First-principles data

HSEsol predicts that Fe substituting for Ru (site 1 of 2) in Ba4Ru3O10 (Cmce) (1 in 6) has a total spin moment per cell of 10 μB and a largest atomic spin magnetic moment of 1.502 μB.

r2SCAN gives a Cr dopant on an Al site (Cr_{Al}) (next to 3 C) in Al₆C₃N₂ (R3̄m) (1/18 substitution) (remark: doubtful: the moment doesn't fit the electron count, so bands are partly filled on this k-mesh) a total spin moment per cell of 2.041 μB and a largest atomic spin magnetic moment of 1.892 μB.